DFT results

With HSE06 on r²SCAN geometries, we obtain for a Ga atom (bonded to 5 O; 3.88 Å from the defect) at an O vacancy (charge 0; the missing O was bonded to 3 Ga; nearest metals Ga at 1.5 Å, Ga at 1.6 Å, Ga at 2.2 Å, Ga at 3.1 Å and Zn at 3.5 Å) in non-crystalline Ga-Zn oxide of metal composition Ga:Zn = 5:1 (remark: such values missed their lab check; a learned potential made the glass) a C_Q(⁷¹Ga) of -19.3 MHz.
Calculations on a Ga atom (neighbours O at 1.81, 1.86 and 1.93 Å; H at 1.58 Å; nearest metal Ga at 3.18 Å; 1.58 Å from the defect) at an O vacancy holding one H (charge -1; as H on metal; the missing O was bonded to 2 In and 1 Ga; nearest metals Ga at 1.6 Å, In at 2.4 Å, In at 2.5 Å, Ga at 3.2 Å and Ga at 3.4 Å) in amorphous In-Ga oxide (In:Ga = 1:2) with r2SCAN (remark: such values missed their lab check; a learned potential made the glass; metals trap two of the electrons, and in HSE06 such forms are almost never as stable as charge +1; includes a lasting rearrangement of the glass; the sign means little, as η is near 1) yield a C_Q(⁷¹Ga) of -22.2 MHz and an EFG asymmetry parameter η of 0.93.